- Cu3ZnBeO5 (space group #8): r²SCAN+U bulk modulus 148 GPa
- Cs2AgScF6 (space group Fm-3m): r2SCAN meta-GGA magnetic moment 0.00 μB/atom
- Sc2Ta2N (space group C2/m): PET-OMat, harmonic, on a structure that the potential relaxed and DFT didn't lowest optical phonon at Γ (negative if imaginary) by a learned potential 9 cm⁻¹, highest phonon at Γ without the LO shift by a learned potential 552 cm⁻¹, lowest phonon among the waves that double the cell (negative if imaginary) by a learned potential -20 cm⁻¹, most imaginary phonon (negative, or 0 if there is none) by a learned potential -24 cm⁻¹, top of the phonon spectrum by a learned potential 552 cm⁻¹
- V9InSn2 (10-10) surface (space group #165): DFT (PBEsol) surface energy 2.07 J/m2
- La2CoBi4 (space group P-4m2): r2SCAN meta-GGA largest atomic moment 1.84 μB, magnetisation 0.00 T, size of the spin polarisation at Fermi level 0.00 %, lead of parallel spins over the best other order -26 meV per magnetic atom
- Sn3VO5 (space group P21/c): r2SCAN meta-GGA largest atomic moment 1.45 μB, magnetisation 0.00 T, lead of parallel spins over the best other order -22 meV per magnetic atom
- NiCo2SnO6 (space group #12): r²SCAN+U+rVV10 theoretical band gap 1.49 eV
- Hg3Cd4Te6I2 (space group Cm): r2SCAN meta-GGA formation energy -0.43 eV/atom
- Li2SiTeO6 (space group #146): AFQMC on cohesion (with the RPA's size correction) cohesive energy by AFQMC 4.77 eV per atom, share of the cohesive energy that comes from correlation 43 %
- NaPdZn (space group Imma): r2SCAN meta-GGA density 6.21 g/cm³, energy above competing phases 60 meV/atom, cohesive energy 2.55 eV/atom, states at Fermi level 0.27 per eV per atom
- Fe6Al2C (110) surface (space group #225): DFT (PBEsol) surface energy 2.69 J/m2
- Cu5GaO4 (space group P-1): r2SCAN meta-GGA formation energy -0.87 eV/atom
- BaCdOS (space group #119): r2SCAN meta-GGA magnetic moment 0.00 μB/atom
- YRhTiO5 (space group P21): r2SCAN meta-GGA magnetic moment 0.00 μB/atom
- Li7GaCr6O14 (space group R-3): r²SCAN+U magnetic moment 0.00 μB/atom
- NaSr3Nb6W3Te3O36 (space group #164): r2SCAN meta-GGA formation energy -2.33 eV/atom
- Cd4Sb2O9 (space group P-3c1): r2SCAN meta-GGA shear modulus 45 GPa, Young's modulus 121 GPa
- BiInTe2 (space group #166), start: HSE06: G0W0 from HSE06 with spin-orbit coupling margin of the class by G0W0 0.37 eV, inversion energy by G0W0 (negative if inverted) 0.37 eV, lasting inversion energy by G0W0 0.37 eV
- BaGe2O4 (space group #19): r2SCAN meta-GGA theoretical least direct gap 4.31 eV
- MnZr3N5 (space group P2/m): r²SCAN+rVV10 formation energy -1.55 eV/atom
- Mn3Fe9O16 (space group #6): r²SCAN+U density 4.96 g/cm³, energy above competing phases 18 meV/atom
- Sn(OH)Br (space group P21/c): r²SCAN+rVV10 formation energy -1.09 eV/atom
- orthorhombic perovskite sodium antimonate (100) surface: r2SCAN meta-GGA surface energy 1.42 J/m2
- Sn3O5 (space group #14), compare: mixture: BEEF-vdW (remark: relaxed again to a volume 9% larger than its try's) formation energy in BEEF-vdW -1.558 eV per atom, spread of the formation energy over BEEF-vdW's ensemble 0.176 eV per atom, spread of the energy above the mixture of its competing phases 17 meV per atom, share of the ensemble in which it lies below the mixture of its competing phases 95 %